Simulation summary

* wurtzite AlN (space group P63mc), Ge on Al's site next to a vacancy of Al, charge -1, spin 1/2, about Cs symmetry, nucleus: Al with 4 N at 1.89 to 1.91 Å, 2.79 Å from the atom with the most spin: PBEsol on HSE06 geometries (remark: the isotropic part lacks core polarization) isotropic hyperfine parameter a for ²⁷Al 4.90 MHz, b(²⁷Al) = (A∥ − A_iso)/2 0.43 MHz
* α-Al₂O₃, pair made of a Ca substitutional on Al and a N substitutional on O, charge +1, spin 1/2, about C1 symmetry, nucleus: Al with 4 O at 1.75 to 2.13 Å and 1 N at 1.88 Å, 1.88 Å from the atom with the most spin: HSE06 hybrid DFT (remark: this charge is never the stable one; the isotropic part lacks core polarization) isotropic hyperfine parameter a for ²⁷Al -5.39 MHz, b(²⁷Al) = (A∥ − A_iso)/2 2.34 MHz